At the HSE06 hybrid DFT level, AlGa3Se2S2Te2 (space group No. 1) shows a mixing energy relative to Ga2SeSTe and Al2SeSTe in the Cc structure of -3.334 meV/atom.